DFT results

We ran PBE on P substituting for S in a sheet of WS2 (1 in 24) (remark: doubtful) and found that its WF is 5.65 eV.

We ran PBEsol on a (1 0 0) slab of Cd-Al compound Cd₂Al₅ (I4/mmm) (4.4 Å thick) and found that its WF is 4.30 eV.

When a (0 1 0) slab of ordered TiSi₀.₅Ge₀.₅ (P-6m2) (7.0 Å thick) is calculated with r2SCAN, the WF is 3.42 eV.

We ran PBE on a (0 1 0) slab of ZrPtSi₂ (zirconium platinum silicide) (Pmc2₁) (13.9 Å thick) and found that its WF is 2.99 eV.